Simulation summary

Within HSE06, In<sub>2</sub>ZnGeN<sub>4</sub> [I-42m, No. 121] is found to have a smallest vertical energy difference, up to 5 eV, between the electron band and the next band near the conduction band edge in HSE06 of 2.84 eV.